Computed values

Crystal	Symmetry	System	Functional	Remark	Structural energy difference relative to the Pnma form [meV per atom]
iridium monosilicide	No. 216	-	WC	doubtful: it includes the strain energy of another functional's geometry	618.2
CaCo2O4	Fd-3m	-	PBEsol	-	81.55
rock-salt GeS	Fm-3m	-	LDA	doubtful: it includes the strain energy of another functional's geometry	21.98
cubic barium chloride	-	-	r²SCAN+rVV10	doubtful: it includes the strain energy of another functional's geometry	14.96
ilmenite (TiFeO3)	-	-	PBE	doubtful: it includes the strain energy of another functional's geometry	-88.98
anatase (titanium dioxide)	-	-	r²SCAN+rVV10	doubtful: it includes the strain energy of another functional's geometry	-115.2
germanium difluoride	No. 225	-	rev-vdW-DF2	-	140.8
LiMnPO4	I-4	-	PBE+U	doubtful: it includes the strain energy of another functional's geometry	20.10
β-tin monosulfide	No. 63	-	rev-vdW-DF2	-	9.31
δ-HAlO2	No. 58	-	MACE-MPA-0+D3(BJ) (machine-learned potential)	-	19.95
ThSi	P63/mmc	started as NiAs type	WC	doubtful: it includes the strain energy of another functional's geometry	390.9
cubic perovskite sodium antimonate	-	-	LDA	doubtful: it includes the strain energy of another functional's geometry	101.5
europium(II) hydride	No. 225	-	MACE-MPA-0 (machine-learned potential)	-	-4.67
manganese dioxide	No. 58	-	SevenNet-0+D3(BJ) (machine-learned potential)	not the ground state; doubtful	-9.32
SrSnO3	Imma	-	rigid-ion Morse (force field)	-	0.82
barium iodide	No. 164	-	LDA	-	117.5